DFT results

Compound  Space group  Case  Method  Remark  Result
ThNAt  P4/nmm, tetragonal  two-dimensional (2D) nanosheet, 3L  r2SCAN+D3(BJ)  -  mean nearest-neighbour (NN) spacing 2.769 Å; geometric thickness (center to center of the outermost atoms) 25.82 Å; mean interlayer d-spacing 9.672 Å
CsRbBr2F2  Cmcm  -  LDA  -  Θ$_{D}$ (elastic) 174.5 K
La2RuRh3Si2P2  C2  -  MACE-MPA-0 (machine-learned potential)  -  polycrystalline transverse sound velocity 2.916 km s⁻¹; Θ$_{D}$ (elastic) 374.2 K
ordered CdS$_{0.4}$Se$_{0.6}$  I-4m2, tetragonal  neutral missing Cd atom (next to 4 Se), pure-element reservoirs, 30-atom supercell  PBEsol  -  energy of formation 3.4 eV
germanium diphosphide (GeP$_{2}$)  Pa-3, cubic  -  WC  -  average DOS within approximately ±0.4 eV of the Fermi level 0.282 states/eV per atom
Zr$_{8}$Bi  I4/mmm, tetragonal  neutral interstitial Bi, supercell of 27 atoms  AM05  -  average DOS within approximately ±0.4 eV of the Fermi level 1.119 states/eV per atom
BaBi$_{2}$O$_{6}$  Fddd, orthorhombic  -  MACE-MPA-0 (machine-learned potential)  without LO-TO splitting  top zone-centre optical mode 570 cm⁻¹
Co$_{2}$NiCu$_{3}$  P3m1, trigonal  -  vdW-DF-cx  doubtful: it includes the strain energy of another functional's geometry  ΔE$_{f}$ 0.1 eV/atom
RuP$_{3}$(001) surface  P-1, triclinic  3.6 Å thick  PBEsol+DMFT  -  maximum long-time d-shell magnetic moment in the paramagnetic phase 0.119 μ_B; maximum equal-time d-shell moment 1.477 μ_B; quasiparticle mass enhancement 1.076
ZrRu$_{6}$P$_{4}$  P-6m2, hexagonal  neutral missing Ru atom (11-fold site), supercell of 33 atoms  SOGGA  -  average DOS within approximately ±0.4 eV of the Fermi level 0.443 states/eV per atom
Ge3S2I2  C2/m  sheet, 1 layer  GAM  doubtful  m$_{h}$* (harmonic average over directions) 0.167 m0
Ti$_{3}$Fe$_{5}$RuSi$_{2}$Ge  Cm, monoclinic  -  r2SCAN  -  polycrystalline transverse sound velocity 4.507 km s⁻¹; Θ$_{D}$ (elastic) 653.5 K